First-principles data

Compound, Space group, Theory, Remark, Result
tetragonal K2RbNaOI2, "I4mm, No. 107", r²SCAN+D3(BJ), doubtful, hole mass (harmonic mean over directions) 1.693 m_e
tetragonal MgBr2, "I-42d, No. 122", HSE06+BSE, -, binding energy of the lowest direct exciton 0.744 eV; energy of the lowest bright exciton 4.793 eV; refractive index at 589 nm with excitons 1.882